Simulation summary

r2SCAN meta-GGA predicts that KCu2Se2 (No. 139) has an electron phonon coupling lambda of 0.24, a three lowest branches share of lambda of 45 %, a superconducting temperature of 0.00 K, a superconducting temperature anisotropic of 0.00 K, a Sommerfeld coefficient with phonon enhancement of 7.5 mJ/(K² mol of formula units) and a states of both spins at Fermi level of 0.51 per eV per atom.

r2SCAN meta-GGA gives Mg2ZnN2 (I4/mmm) (at 300 K) a cubic forces at classical thermal displacements percent of harmonic of 16, a four phonon percent of heat carrying phonons scattering of 7 and a tunnelling percent of conductivity of 1.